{"formula": "GaAlTeS2", "sg": "Cmc21", "xc": "r2SCAN+D3(BJ)", "hole mass (harmonic mean over directions) [m_e]": 0.386, "highest zone-centre vibration of the computed cell [cm⁻¹]": 369.7}
{"formula": "TiCu2Al2", "sg": "I4/mmm", "xc": "r²SCAN", "lattice constant a [Å]": 3.014, "lattice constant c [Å]": 15.46, "density [g/cm³]": 5.414, "mean distance to the nearest neighbour [Å]": 2.535}
{"formula": "CdPbSe2", "sg": "Pmc21", "xc": "HSE12s", "electron effective mass [electron masses]": 0.48}
{"formula": "NbPt2", "sg": "Immm", "case": "(001) biaxial strain, ε = +0.8%", "xc": "GGA-PBEsol", "density of states within about 0.2 eV of the Fermi level [states/eV per atom]": 0.555, "mean Fermi velocity [10⁵ m/s]": 6.100, "energy relative to the unstrained cell [meV/atom]": 3.223, "mean in-plane stress, positive in tension [GPa]": 4.013}